According to r2SCAN+rVV10, a stack of α-In2Se3-type Ga2Se3 (fourfold side down), α-In2Se3-type Ga2Se3 (fourfold side down) and α-In2Se3-type Ga2Se3 (fourfold side up) (bottom to top) in AbBcA BaAcB AcBbA stacking (sites lettered from the bottom, anions in capitals) (remark: not checked against measurements) has an in-plane lattice constant held at the single-layer value of 3.776 angstrom, a magnitude of the electrostatic potential step across a lone α-In2Se3-type Ga2Se3 layer on this lattice of 1.285 V, an E_b per interface of 16.68 meV/Å², an electrostatic potential offset between vacuum plateaus (top minus bottom) of -1177.6 mV and a vertical 2D polarization (up is positive) of -10.427 pC/m.
At the ωB97M-V//ωB97X-D3(BJ) level, the gas-phase dissociative ionization e⁻ + SnF4(PMe3) → SnF4⁺ + PMe3 + 2 e⁻ (remark: not checked against measurements) shows a reaction threshold energy from thermochemistry at 0 K of 15.41 eV.
According to rev-vdW-DF2, Mo(110) with adsorbed CH3CN (remark: this method missed its lab check) has a binding energy to the surface (negative if bound) of -3.22 eV and an E_form (ref. CH4(g), NH3(g), H2(g)) of 0.19 eV.
According to optB88-vdW on rev-vdW-DF2 geometries, an ordered monolayer of the thiol C10H5F17S (R-SH → RS* + ½ H2, R = 1H,1H,2H,2H-perfluorodecyl) on pristine (111) facet of Au (2.29 molecules per nm², 1 per cell) (remark: not checked against measurements; noisy by about 0.05 eV; without the herringbone reconstruction) has a WF of the uncoated surface of 5.50 eV.
At the r2SCAN level, an O atom (bonded to 3 In and 1 Ga; 3.52 Å from the defect) at an O vacancy (charge +2; the missing O was bonded to 3 In and 1 Zn; nearest metals Zn at 2.1 Å, In at 2.2 Å, In at 2.3 Å, In at 2.3 Å and Ga at 3.4 Å) in amorphous In-Ga-Zn oxide (In:Ga:Zn = 10:1:1) (remark: not checked against measurements; a learned potential made the glass; without the cell's charged background, about 0.2 eV higher per unit of positive charge; with the core hole its sign may differ) shows an O 1s binding energy shift without final-state effects, relative to the O average in the defect-free film of 0.06 eV and an O 1s binding energy shift in the initial-state approximation, relative to the same atom without the defect of -0.10 eV.
At the PBEsol level, Mg-doped polar orthorhombic HfO2 (Pca2₁) with Mg on 3.12% of cation sites and charge-compensating vacancies on 1.56% of O sites ((001) film at -3% biaxial strain, one quasi-random Hf31MgO63 cell, single domain, axis 1 the long one and 3 along the polarization as counted from fluorite) (remark: not checked against measurements) shows a piezoelectric stress coefficient e33 of -0.24 C/m2, a piezoelectric stress coefficient e31 of -0.43 C/m2, a piezoelectric stress coefficient e32 of -1.51 C/m2, a piezoelectric stress coefficient e15 of 0.06 C/m2 and a piezoelectric stress coefficient e24 of 0.88 C/m2.
According to r2SCAN, a Ga atom (bonded to 4 O; 3.47 Å from the defect) at interstitial H (charge -1; as H on metal; nearest metals Zn at 1.6 Å, In at 2.1 Å, Zn at 2.8 Å, In at 3.0 Å and Ga at 3.3 Å) in amorphous InGaZnO4 (a-InGaZnO4) (remark: not checked against measurements; a learned potential made the glass; usually not the lowest form at this charge; without the cell's charged background, about 0.2 eV higher per unit of positive charge; with the core hole its sign may differ) has a Ga 1s binding energy shift without final-state effects, relative to the Ga average in the defect-free film of 0.08 eV and a Ga 1s binding energy shift in the initial-state approximation, relative to the same atom without the defect of 0.00 eV.
At the PBEsol level, the Σ9 (110)/(-7-78)[1-10] asymmetric tilt grain boundary in bcc W (remark: the same calculation in r2SCAN missed its lab check) shows a σ_GB (grain boundary energy) of 2.814 J/m².
At the PBEsol + Boltzmann transport with electron-phonon scattering level, L12 Pt3Ag (remark: the same calculation in r2SCAN missed its lab check on Hall coefficients for a constant mean free path) shows a low-field ordinary Hall constant at 295 K (positive if hole-like) of -1.34 ×10⁻¹⁰ m³/C and a lattice-scattering-limited Hall mobility at 295 K of 18 cm²/Vs.
According to r2SCAN+rVV10, one CH4 molecule in amorphous SiO2 of ordinary density, built by bond switching (at one cell's lowest site, centred 3.34 Å from the nearest atom of the undisturbed glass, closest contact H to O 2.93 Å, at rest) (remark: the glass is a bond-switching model) has a net Bader charge on the molecule of 0.00 e, a maximum intramolecular bond distance of 1.093 angstrom, a largest single-atom displacement of the glass network of 0.03 angstrom and an energy cost of deforming the glass of 0.00 eV.
According to r2SCAN+rVV10, one zinc atom on an unsupported, defect-free monolayer of 1H-WS2 (at the transition state for passing through) has a structural deformation energy of the sheet of 7.57 eV.
At the r2SCAN+rVV10 on rescaled r2SCAN geometries level, the point defect F_i in ZrN [Fm-3m] (most stable site, F next to 4 Zr and 4 N, F taken from HF with release of H2) (remark: not checked against measurements) shows an E_sol (no ZPE) of 2.50 eV and an E_sol incl. r2SCAN ZPE of 2.48 eV.
According to PBEsol on rescaled r2SCAN geometries, a freestanding 3.05-nm-thick (110)-oriented thin film of Ag [Fm-3m] (21 atomic layers, 300 K, current along [001]) (remark: not checked against measurements) has a ballistic conductance per unit width of 29.8 G₀/nm, a ballistic Landauer conductance per cross-sectional area G/A of 0.767 ×10¹⁵ S/m², a bulk-normalized ballistic conductance per area of 0.881 and a conductivity normalised by its bulk value at the same constant τ of 0.782.
According to PBEsol, Y-doped polar orthorhombic ZrO2 (Pca2₁) with Y on 6.25% of cation sites and charge-compensating vacancies on 1.56% of O sites ((001) film at -3% biaxial strain, one quasi-random Zr30Y2O63 cell, uniform polarization reversal through the tetragonal structure) (remark: not checked against measurements) has an energy barrier to polarisation reversal, ΔE_b of 30.9 meV per formula unit, an energy of the polarization-reversed state with respect to the starting state, for a fixed dopant arrangement of 16.5 meV per formula unit and a c-axis spontaneous polarization, half the polarization change on switching of 56.8 μC/cm2.
At the PBEsol on r2SCAN geometries level, Cu on Ti's site in amorphous Ti47N33O20 (mean over sites) (remark: not checked against measurements; a learned potential made the glass; only 1 site gave a value; sites were chosen for an easy hop of the host's atom) shows a hopping barrier to a neighbouring vacant Ti site of 0.42 eV and a Q − Q_self for the vacancy hop, with Ti as the self-diffusing atom (barrier difference less binding) of -0.62 eV.
At the a collision-limit estimate on ωB97M(2)//PBE0-D3(BJ) with Lindemann falloff level, the gas-phase reaction CH3NCHC(CH2)OH → CH2C(OH)CHN + CH3 (remark: not checked against measurements) shows a decadic logarithm of the maximum rate coefficient in s⁻¹ at 300 °C in 100 Pa of N2 of -12.0.
At the r2SCAN+rVV10 level, the reaction O-InMe2* + H2O → O-InMe(OH)* + CH4 (co-reactant's ligand exchange; following O-H* + InMe3 → O-InMe2* + CH4; the grafted In is bonded to one O and one OH of the surface) on hydroxylated rutile SnO2 (110) surface with terminal and bridging OH densities of 4.7 and 4.7 nm⁻² respectively (1.29 nm² cell) (remark: sensitive to the slab's thickness) shows a lower bound on the imaginary frequency of the transition state of 1229 cm⁻¹.
According to HSE06 (partly with r2SCAN force constants) + T-matrix and Boltzmann transport, the point defect B_As in InAs (charge -2, no free-carrier scattering, 1e20 defects/cm³) (remark: the same calculation in r2SCAN missed its lab check on dopants that give free carriers; the defect's scattering is probably a little low) has a κ_ph at T = 200 K of 30.8 W/(m·K), a κ_ph at T = 400 K of 15.5 W/(m·K) and a κ_ph at T = 600 K of 9.98 W/(m·K).
At the PBE0-D3(BJ)/SMD//B3LYP-D4 with no outer waters and a literature proton hydration energy level, [La(OH)2(H2O)5]⁺(aq) = [La(OH)3(H2O)4](aq) + H⁺(aq) (remark: the same calculation in ωB97M-V/SMD missed its lab check; the method's mean absolute error on like measurements is 4.1 log units) shows an acid ionization constant (pK_a) at 25 °C of 16.1.
According to r2SCAN+rVV10, a MoS2/WS2/WS2 van der Waals heterostructure (bottom/middle/top) in the AbA/CaC/AcA configuration (sites lettered from the bottom, anions in capitals, strained to a common lattice) (remark: not checked against measurements) has a share of the CBM partial charge density in layer 2 from the bottom of 0.00 % and a share of the CBM partial charge density in layer 3 from the bottom of 0.00 %.
At the ωB97M-V/SMD//B3LYP-D4 level, the B-O bond-breaking reaction in wet etching of borosilicate glass (modeled as a B(OH)2-OSi(OH)3 cluster) by aqueous HF (3 further explicit waters, etchant at 1 mol/L, associative path) (remark: this method missed its lab check) shows a ΔG‡(25 °C, largest rise from reactants or any earlier minimum) of 50.6 kJ/mol, a log10 of the per-bond transition state theory rate in s⁻¹ at 25 °C in 1 M etchant of 3.9 and a log10 k_Eyring (second order, per bond, k in L mol⁻¹ s⁻¹, dilute limit, 25 °C) of 3.9.
At the r2SCAN level, co-substituted antipolar Pbca-ZrO2 with Nb at a cation fraction of 12.5% and N at an anion fraction of 6.25% (stress-free, one quasi-random Zr28Nb4O60N4 cell) (remark: not checked against measurements) shows a minimum pseudocubic lattice parameter of 5.024 angstrom, a length of the middle pseudocubic axis of 5.088 angstrom and a longest pseudocubic lattice parameter of 5.254 angstrom.
According to CCSD(T)//ωB97X-D3(BJ), the gas-phase dissociative ionization e⁻ + SiH(vinyl) → Si(vinyl)⁺ + H + 2 e⁻ (remark: not checked against measurements) has a reaction threshold energy from thermochemistry at 0 K of 10.04 eV.
At the ωB97X-D3(BJ) level, the transition state of the gas-phase silylation Ni(CH2CHCH2)2 + Si2H6 → Ni(CH2CHCH2)(SiH3) + SiH3CH2CHCH2 (singlet path) shows a magnitude of the imaginary vibrational frequency of 161 cm⁻¹, a length of the additional Ni-Si bond between the two reactants of 2.36 angstrom, an order of the additional nickel-silicon bond between the two reacting species from Mayer analysis of 0.45, a length of the additional C-Si bond between the two reactants of 2.54 angstrom, an order of the additional carbon-silicon bond between the two reacting species from Mayer analysis of 0.32 and an overall charge on the first reactant's atoms by Hirshfeld (stockholder) partitioning of 0.11 e.
According to HSE06 on r2SCAN+rVV10 geometries, wurtzite Ga0.75Sc0.25N with La on 8.33% of the cation sites (stress-free, one quasi-random Ga32Sc12La4N48 cell, lowest unconstrained path found for polarization reversal in 48 formula units) (remark: not checked against measurements) has an energy barrier to polarisation reversal, ΔE_b of 66.6 meV per formula unit.
At the ωB97M-V/SMD//B3LYP-D4 level, the aqueous cleavage of the B-N bond of B(OH)2-NHB(NH2)2 (a cluster model of boron nitride) by HF (3 further explicit waters, etchant at 1 mol/L, associative path) (remark: this method missed its lab check) shows a reactant-complex free energy at 25 °C, referenced to the free reactants of 9.7 kJ/mol, an activation free energy from the separated reactants to the first transition state (B–F bond formation) at 25 °C of 59.5 kJ/mol, a relative Gibbs energy of the intermediate adduct (25 °C, separated reactants taken as zero) of -11.2 kJ/mol, a ΔG of TS2 vs. separated reactants (B–N cleavage, 25 °C) of 10.8 kJ/mol and a relative free energy of the product complex (PC) at 25 °C, with the sum of the isolated reactants set to zero of -16.0 kJ/mol.
At the ωB97M-V/C-PCM//B3LYP-D4 level, the aqueous cleavage of the Hf-N bond of Hf(NH2)3-NHHf(NH2)3 (a cluster model of a nitrogen-rich nitride of Hf) by H2O2 (keeping its O-O bond) (3 further explicit waters, etchant at 1 mol/L, a path on which the metal first binds the new group) (remark: this method missed its lab check; includes the metal's uptake of water; the metal may hold too few waters; forms with a further bridge, which can be much lower, were left out) shows a reactant-complex free energy at 25 °C, referenced to the free reactants of -292.2 kJ/mol, an activation free energy from the separated reactants to the first transition state (Hf–O bond formation) at 25 °C of -288.2 kJ/mol, a ΔG(INT1) at 25 °C relative to separated reactants (scissile bond intact, incoming non-water ligand coordinated to the metal) of -386.3 kJ/mol, a ΔG(separated reactants → transition state 2) for forming the Hf–O bond at 25 °C of -341.8 kJ/mol, a Gibbs free energy of the second intermediate (bond intact, new non-water ligand on the metal) relative to the separated reactants at 25 °C of -464.5 kJ/mol and a relative free energy of the product complex (PC) at 25 °C, with the sum of the isolated reactants set to zero of -395.6 kJ/mol.
According to r2SCAN+rVV10, one NO molecule in a-C:H with 36 at.% H (modeled as C96H54) (at one cell's bottleneck, in a ring of 17 C atoms, centred 1.46 Å from the nearest atom of the undisturbed glass, closest contact N to H 1.98 Å) (remark: not checked against measurements; the glass is a bond-switching model; the search can miss sites where the gas takes an electron or reacts; a lower path may be missing) has a bottleneck energy of the easiest permeation path through the glass, relative to the permeant in vacuum of 1.38 eV, a diffusion barrier (highest point on the lowest-barrier path through the glass, relative to the lowest-energy site) of 1.72 eV and a zero-point vibrational energy correction to the permeation barrier height of 0.05 eV.
At the LC-ωPBE-D3(BJ)/SMD//B3LYP-D4 level, the Si–N bond-breaking step in wet etching of silicon nitride by aqueous H3PO4 (SiH-NH at one corner of a Si4(NH)6 cage cluster, H at the others) (3 further explicit waters, etchant at 1 mol/L, direct path with no adduct) (remark: this method missed its lab check) shows a reactant-complex free energy at 25 °C, referenced to the free reactants of -15.1 kJ/mol, a transition-state free energy at 25 °C for silicon–oxygen bond formation, silicon–nitrogen bond cleavage and 3 hydrogen transfers, referenced to infinitely separated reactants of -0.7 kJ/mol and a relative free energy of the product complex (PC) at 25 °C, with the sum of the isolated reactants set to zero of -124.2 kJ/mol.
At the r2SCAN+rVV10 level, the etch step *NH + HF(g) → F (on 1 Ti) + *NH-H (HF splitting its H-F bond; once the site has reacted with 1 HF) on bare TiN(100) (1.16 nm² cell) shows a length of the N–H bond formed in the reaction, in the product geometry of 1.04 angstrom.
At the r2SCAN+rVV10 level, a free-standing (001) film of 4 cation layers cut from polar orthorhombic (Pca21) ZrO2 (polar axis c, with 2 H2O taken up on each face per 27 Å² cell, faces named by its polarization as cut) (remark: not checked against measurements; the film left that phase as it relaxed, and what it became depends on the search) shows an average bond distance in metal layer 1 counting from the positively polarised surface of 2.139 angstrom, an average bond distance in metal layer 2 counting from the positively polarised surface of 2.130 angstrom, an average bond distance in metal layer 3 counting from the positively polarised surface of 2.130 angstrom and an average bond distance in metal layer 4 counting from the positively polarised surface of 2.139 angstrom.
According to PBEsol, Zn and Hf co-doped wurtzite GaN (8.33% and 8.33% of cation sites, respectively) ((0001) film at -2% biaxial strain, one quasi-random Ga40Zn4Hf4N48 cell) (remark: not checked against measurements) has an electromechanical coupling coefficient k_t² of 1.4 %.